Q: What does r²SCAN+U give for Cu6AmO8Cl in Fm-3m?
A: The CIELAB lightness L* is 54, the CIE a* is 1, the colour coordinate b* is -1 and the CIE 1976 a,b chroma is 1.

Task: estimate the DFT (r2SCAN) result for Mg₂Rh₂Zn in P4/mbm.
Answer: CIELAB lightness L* 79, CIE a* 2, colour coordinate b* 7 and CIE 1976 a,b chroma 7

Task: estimate the DFT (r2SCAN) result for Sn₂Th in Cmcm.
Answer: CIELAB lightness L* 78, CIE a* 1, colour coordinate b* 3 and CIE 1976 a,b chroma 3

Q: What does DFT (r2SCAN) give for As₄Ca₂Cu₃Pd in P-4m2?
A: The CIELAB lightness L* is 67, the CIE a* is 10, the colour coordinate b* is -2 and the CIE 1976 a,b chroma is 10.

Task: estimate the DFT (r2SCAN) result for CaScZn₂ in P4/mmm.
Answer: CIELAB lightness L* 75, CIE a* 0.00, colour coordinate b* -1 and CIE 1976 a,b chroma 1

Q: What does DFT (r2SCAN) give for GaPtYb in Pnma?
A: The CIELAB lightness L* is 75, the CIE a* is 5, the colour coordinate b* is 1 and the CIE 1976 a,b chroma is 5.

Q: What does DFT (r2SCAN) give for AsAuSb₂ in R-3m?
A: The CIELAB lightness L* is 95, the CIE a* is 0.00, the colour coordinate b* is 0.00 and the CIE 1976 a,b chroma is 0.00.

Task: estimate the DFT (r2SCAN) result for CuFeMn₂N in P4/mmm.
Answer: CIELAB lightness L* 73, CIE a* -2, colour coordinate b* 5 and CIE 1976 a,b chroma 6

Q: What does DFT (r2SCAN) give for Ga₈Yb₃ in Immm?
A: The CIELAB lightness L* is 79, the CIE a* is -2, the colour coordinate b* is 1 and the CIE 1976 a,b chroma is 2.

Q: What does DFT (r2SCAN) give for CuPd₃Sn₄Y₂ in P-4m2?
A: The CIELAB lightness L* is 75, the CIE a* is 1, the colour coordinate b* is 5 and the CIE 1976 a,b chroma is 5.

Q: What does DFT (r2SCAN) give for In₄PdZr₅ in P4/mmm?
A: The CIELAB lightness L* is 74, the CIE a* is 0.00, the colour coordinate b* is 3 and the CIE 1976 a,b chroma is 3.

Task: estimate the DFT (r2SCAN) result for La3Pd2Au3 in Cmcm.
Answer: CIELAB lightness L* 74, CIE a* 5, colour coordinate b* 5 and CIE 1976 a,b chroma 7